Computed values

Q: What does r2SCAN give for a film, in (11-20) orientation, of KNaGe2As2 (approximately 8 Å thick, with Li on the outermost Na sites) (remark: doubtful: the cells may differ in a second way, such as a distortion that only some of them made, so their differences needn't come from the stated change)?
A: The calculated direct gap Eg,dir is 1.142 eV.